Bi3Mn2Sb3O14 (R-3m), (01-12) surface, ending in half a plane of Bi2Sb2 over O by r2SCAN+U → calculated band gap at the surface 0.74 eV
AgZn3GaS5 (P1), Ni substitutional on Zn, site 1a at 0.01 0.79 0.41 by r2SCAN with HSE06 band edges (remark: further charges may be stable) → zero-phonon transition energy for hole capture by the q = -1 defect 1.92 eV, Franck–Condon relaxation energy on hole trapping by the -1 charge state 0.22 eV, avg. phonon energy (h⁺ capture at q = -1) 28 meV, S (Huang–Rhys, lower bound) for h⁺ capture at q = -1 7.9, classical barrier for nonradiative hole capture in charge state -1 3.26 eV, emission maximum assuming radiative hole capture by a center of charge -1 1.70 eV
LiPrO2 (P21/c), Mg substitutional on Pr, in the growth that favours it most by r2SCAN with HSE06 band edges → formation energy (EF = Eg/2) 0.83 eV
ordered ZnSe0.5S0.5 (R3m), Ce substitutional on Zn, site 3a at 0 0 0.49 by r2SCAN with HSE06 band edges (remark: further charges may be stable) → number of unpaired electrons per defect of charge +1 1, number of unpaired electrons per defect of charge 0 2
Sr3ZnTa2O9(0001) slab (P-3m1), a half-occupied layer of Zn termination above Sr, from the bulk band edges by r²SCAN → VBM depth below vacuum 4.8 eV
Aurivillius-phase Bi2W2O9 (Pbcn), O self-interstitial by r2SCAN with HSE06 band edges (remark: further charges may be stable) → transition level ε(+1/0) measured from the VBM 1.13 eV, transition level ε(+1/0) measured down from the CBM 2.44 eV, transition level ε(0/-2) measured from the VBM 2.08 eV, transition level ε(0/-2) measured down from the CBM 1.49 eV
TaW3 (Fm-3m), (100) surface, ending in half a plane of TaW over 2 W by r²SCAN → surface formation energy 4.2 J m-2
anatase TiO2 (I41/amd), Al on Ti's site next to a vacancy of O by HSE (remark: the host may rearrange around Al_Ti(+1)) → binding energy Eb for Fermi level at the host's own trapped hole's level (positive if bound) 0.17 eV
Lu2Si2O7(101) slab (P43212), O termination above O, from the bulk band edges by r²SCAN → VBM depth below vacuum 7.6 eV
LaSiP3 (P21/c), Ge substitutional on P, site 4e at 0.16 0.06 0.46, in the growth that favours it most by r2SCAN with HSE06 band edges → formation energy (EF = Eg/2) 0.70 eV
4M-YSeF, Y self-interstitial by HSE → transition level ε(+3/+2) measured from the VBM 1.48 eV, transition level ε(+3/+2) measured down from the CBM 1.57 eV, transition level ε(+2/+1) measured from the VBM 2.22 eV, transition level ε(+2/+1) measured down from the CBM 0.84 eV, transition level ε(+1/0) measured from the VBM 2.70 eV, transition level ε(+1/0) measured down from the CBM 0.35 eV
Ba3Sc4O9 (R-3m), Sc on Ba's site, site 6c at 0 0 0.42, in the growth that favours it most by r2SCAN with HSE06 band edges → formation energy (EF = Eg/2) -0.01 eV